Within r2SCAN on r2SCAN+rVV10 geometries, a free-standing (112) slab of tetragonal (P42/nmc) ZrO2 with 8 cation layers (indexed on a 3.6 × 3.6 × 5.2 Å cell, 1×2 cell, bare) (remark: not checked against measurements) is found to have an energy of the crystal that it was cut from relative to the bulk monoclinic (P21/c) phase of 79.8 meV per cation.

a free-standing (101) film of 8 cation layers cut from polar orthorhombic (Pca21) HfO2 (polar axis c, with 1 × (O replaced by NH) on each face per 36 Å² cell) was studied in one-shot HSE06 on r2SCAN+rVV10 orbitals and geometries (remark: not checked against measurements), where its energy of the crystal that it was cut from relative to the bulk monoclinic (P21/c) phase equals 71.9 meV per cation.

a free-standing (010) film of 2 cation layers cut from polar orthorhombic (Pca21) Hf0.5Zr0.5O2 (polar axis c, Hf and Zr in alternate planes, with 2 × (O replaced by 2 F) on each face per 27 Å² cell) was studied in r2SCAN+rVV10 (remark: not checked against measurements), where its energy of the crystal that it was cut from relative to the bulk monoclinic (P21/c) phase equals 38.7 meV per cation.